Relaxed structures from a DFT study of Pd on Ge's site in GeO2 (P42/mnm)

They can include metastable forms, forms that only their symmetry keeps from distorting, and reference structures, such as a clean host or a free molecule. Many lattices were held, and may come from another functional. Learned potentials proposed many of the starting structures, and made any amorphous part.

A supercell with the defect (47 Ge, 96 O and 1 Pd atoms, charge -1, net moment 1 μB), relaxed in HSE06:
144
Lattice="0 8.8233 8.6103 8.8233 0 -8.6103 0 8.8233 -8.6103" pbc="T T T"
O 7.495 7.495 -14.444
Ge 8.813 8.813 -14.356
O 8.085 5.15 -12.915
Pd 6.618 6.617 -12.916
O 5.15 8.085 -12.915
O 7.963 9.67 -12.914
Ge 6.616 11.023 -12.915
Ge 8.816 8.816 -11.47
Ge 4.384 8.851 -11.48
O 5.758 10.198 -11.471
O 7.477 11.886 -11.483
O 7.507 7.506 -11.373
O 7.97 14.089 -10.05
O 7.983 5.251 -10.041
Ge 6.622 6.621 -10.029
O 5.251 7.983 -10.041
O 3.549 9.686 -10.038
O 7.986 9.702 -10.031
Ge 6.622 11.033 -10.044
O 5.27 12.385 -10.045
O 7.471 3.06 -8.611
Ge 4.413 4.413 -8.61
Ge 8.82 4.415 -8.612
O 5.766 5.766 -8.596
O 3.06 7.471 -8.61
O 7.473 7.473 -8.592
Ge 4.415 8.82 -8.612
O 1.351 10.174 -8.609
O 5.766 10.172 -8.611
O 7.469 11.886 -8.609
Ge 8.82 13.239 -8.608
O 7.979 0.871 -7.184
Ge 6.621 2.209 -7.176
O 5.272 3.564 -7.178
O 3.564 5.272 -7.178
O 7.97 5.265 -7.171
Ge 2.209 6.621 -7.176
Ge 6.618 6.618 -7.167
O 0.871 7.979 -7.185
O 5.265 7.97 -7.171
O 3.558 9.677 -7.177
O 7.965 9.673 -7.176
Ge 2.205 11.028 -7.174
Ge 6.613 11.025 -7.177
O 5.249 12.356 -7.19
O 7.984 14.075 -7.179
Ge 6.613 15.437 -7.192
O 3.066 3.066 -5.756
O 7.477 11.86 -5.75
Ge 4.419 13.242 -5.751
O 5.729 14.552 -5.848
O 5.757 1.375 -5.749
O 7.477 3.062 -5.738
Ge 4.408 4.408 -5.742
O 1.375 5.757 -5.749
O 5.764 5.763 -5.737
O 3.062 7.477 -5.737
O 7.472 7.472 -5.736
Ge 4.41 8.824 -5.74
O 1.35 10.174 -5.738
O 5.759 10.172 -5.737
O 3.06 11.883 -5.739
O 3.503 0.908 -4.305
Ge 2.206 2.206 -4.305
O 0.908 3.504 -4.305
O 5.267 3.56 -4.306
O 3.56 5.267 -4.306
O 7.969 5.266 -4.305
Ge 2.2 6.616 -4.305
Ge 6.618 6.617 -4.305
O 0.847 7.963 -4.304
O 5.266 7.969 -4.305
O 3.556 9.679 -4.305
O 7.968 9.674 -4.305
Ge 2.206 11.029 -4.305
Ge 6.619 11.035 -4.305
O 0.855 12.38 -4.305
O 5.272 12.389 -4.307
O 3.565 14.095 -4.307
Ge 2.211 15.442 -4.305
O 3.065 3.065 -2.854
Ge 0.028 4.384 -2.87
Ge 4.407 4.407 -2.87
O 1.375 5.758 -2.86
O 5.763 5.763 -2.874
O 3.063 7.477 -2.873
O 7.471 7.471 -2.874
Ge 4.411 8.825 -2.871
O 1.352 10.175 -2.872
O 5.758 10.173 -2.873
O 3.061 11.885 -2.872
O 7.478 11.86 -2.861
Ge 0.001 13.234 -2.871
Ge 4.422 13.245 -2.865
O 1.35 14.581 -2.873
O 3.036 16.302 -2.861
O 5.74 14.563 -2.777
Ge 2.205 2.205 -1.432
O 0.862 3.549 -1.428
O 3.562 5.27 -1.435
Ge 2.21 6.622 -1.434
Ge 6.617 6.617 -1.443
O 0.879 7.986 -1.421
O 5.265 7.97 -1.44
O 3.558 9.677 -1.433
O 7.963 9.671 -1.433
Ge 2.207 11.03 -1.436
Ge 6.614 11.026 -1.434
O 0.854 12.381 -1.433
O 5.256 12.364 -1.426
O 3.541 14.079 -1.426
Ge 2.203 15.437 -1.434
O 0.847 16.786 -1.433
O 3.057 3.057 0
Ge 4.41 4.409 -0.004
O 1.349 5.766 -0.001
O 5.762 5.762 -0.019
O 3.063 7.469 0.001
O 7.469 7.469 -0.015
Ge 0.002 8.825 0.004
Ge 4.415 8.82 0.002
Ge 8.822 8.822 0
O 1.355 10.178 0
O 5.764 10.175 0
O 3.061 11.884 -0.002
O 1.352 14.587 0
O 0.853 3.558 1.433
O 3.532 5.249 1.42
Ge 2.202 6.613 1.434
O 0.85 7.965 1.434
O 5.252 7.984 1.431
O 3.549 9.686 1.428
Ge 2.207 11.03 1.432
O 0.863 12.373 1.428
Ge 0.001 4.41 2.871
O 1.349 5.758 2.873
O 3.037 7.477 2.86
Ge 0.005 8.828 2.87
Ge 4.383 8.851 2.87
O 1.347 10.17 2.854
Ge 0.027 13.207 2.87
O 0.851 7.968 4.305
Ge 0.004 8.827 5.742
O 1.346 10.169 5.756
